First-principles data

When the (010) surface plane of Ca-Zn-In compound Ca₂Zn₃In (No. 8) (4.5 Å thick film) is calculated with HSEsol, the density of states within about 0.2 eV of the Fermi energy is 0.534 states/eV per atom.
When a sheet of rhodium manganese telluride (RhMn₃Te₈) (No. 166) (2 layers thick) is calculated with GGA-PBEsol, the density of states within about 0.2 eV of the Fermi energy is 0.401 states/eV per atom, the near-E_F spin polarization is 32.74 % and the maximum atom-resolved spin moment is 3.563 μ_B.
We ran HSE on the Nb-Ru compound Nb₈Ru (No. 139) and found that its density of states within about 0.2 eV of the Fermi energy is 0.812 states/eV per atom.
We ran r²SCAN on the (110) surface plane of La-Sc-Ga compound LaScGa₂ (No. 225) (7.5 Å thick film) and found that its density of states within about 0.2 eV of the Fermi energy is 1.155 states/eV per atom.
We ran r²SCAN on the (100) surface plane of Hf-Zr-Ga compound HfZr₂Ga₂ (No. 127) (10.8 Å thick film) and found that its density of states within about 0.2 eV of the Fermi energy is 1.165 states/eV per atom.
When the (112̄0) surface plane of Pd-Au-Cu-Sn compound PdAuCuSn₂ (No. 156) (6.6 Å thick film) is calculated with GGA-PBEsol (remark: doubtful), the density of states within about 0.2 eV of the Fermi energy is 0.489 states/eV per atom.
We ran HSE12s on the (10-10) surface of Zr3Pt2AuAl3 (P-62m) (11.8 Å film) and found that its density of states within about 0.2 eV of the Fermi energy is 0.407 states/eV per atom.
When Rh3In4 (R-3m) is calculated with HSE, the density of states within about 0.2 eV of the Fermi energy is 0.399 states/eV per atom.
We ran DFT-LDA on the (110) surface of Ba2Al (C2/m) (8.8 Å film) and found that its density of states within about 0.2 eV of the Fermi energy is 1.268 states/eV per atom.
We ran GGA-PBEsol on the (110) surface plane of Mn-Fe-Co compound MnFe₂Co (No. 25) (10.2 Å thick film) and found that its density of states within about 0.2 eV of the Fermi energy is 1.174 states/eV per atom and its maximum atom-resolved spin moment is 3.372 μ_B.
We ran DFT-LDA on a (110) film of Zr2NbAg (about 7 Å thick, with Li for the outermost Ag) and found that its density of states within about 0.2 eV of the Fermi energy is 1.337 states/eV per atom.
When the (111) surface plane of Ba-Bi compound BaBi₃ (No. 221) (8.8 Å thick film) is calculated with HISS (remark: doubtful), the density of states within about 0.2 eV of the Fermi energy is 0.508 states/eV per atom.
We ran mBEEF on the (010) surface plane of Ni-Ag-In compound NiAgIn₂ (No. 44) (10.8 Å thick film) (remark: doubtful: the cell's symmetry or starting geometry may have kept it from a lower structure) and found that its density of states within about 0.2 eV of the Fermi energy is 0.427 states/eV per atom.
We ran GGA-PBEsol on calcium iron iridium phosphide (CaFeIrP₂) (No. 119) and found that its density of states within about 0.2 eV of the Fermi energy is 0.378 states/eV per atom, its Voigt–Reuss–Hill shear modulus is 95.01 GPa, its modulus of elasticity (Hill average) is 231.5 GPa, its elastic constant C11 is 301.3 GPa, its elastic constant C12 is 115.9 GPa and its elastic constant C13 is 73.15 GPa.
We ran DFT-LDA on the Ru-Ir compound Ru₃Ir (No. 187) and found that its density of states within about 0.2 eV of the Fermi energy is 0.763 states/eV per atom and its Fermi-surface average of v_F is 6.090 10⁵ m/s.
When the (010) surface of Ca2PtP (Amm2) (4.3 Å film) is calculated with r2SCAN+SOC, the density of states within about 0.2 eV of the Fermi energy is 0.697 states/eV per atom.
We ran v2-sregTM on ordered Ba₀.₅Sr₀.₅Ge(010) (No. 26) (18.8 Å thick film) and found that its density of states within about 0.2 eV of the Fermi energy is 0.604 states/eV per atom.
When the (100) surface of In3BiTe4 (I4/mmm) (15.6 Å film) is calculated with DFT-LDA, the density of states within about 0.2 eV of the Fermi energy is 0.580 states/eV per atom.
We ran HSE on the (100) surface of BaCu2Sb2 (P4/nmm) (4.6 Å film) and found that its density of states within about 0.2 eV of the Fermi energy is 0.312 states/eV per atom.
When the (001) surface plane of Cr-Ni compound CrNi₂ (No. 139) (10.7 Å thick film) is calculated with r2SCAN+rVV10, the density of states within about 0.2 eV of the Fermi energy is 1.221 states/eV per atom.
We ran HSE on the (110) surface plane of Ti-V-Ga compound Ti₄VGa₅ (No. 123) (7.7 Å thick film) and found that its density of states within about 0.2 eV of the Fermi energy is 0.675 states/eV per atom.
When the (100) surface of Ti4Co (I4/m) (3.5 Å film) is calculated with DFT-LDA, the density of states within about 0.2 eV of the Fermi energy is 1.355 states/eV per atom.
We ran DFT-LDA on the (100) surface plane of Sr-Au-Zn-Sn compound SrAu₂ZnSn (No. 119) (11.0 Å thick film) and found that its density of states within about 0.2 eV of the Fermi energy is 0.467 states/eV per atom.
When the (010) surface plane of Ti-Ir compound TiIr₂ (No. 65) (5.9 Å thick film) is calculated with r²SCAN, the density of states within about 0.2 eV of the Fermi energy is 0.983 states/eV per atom.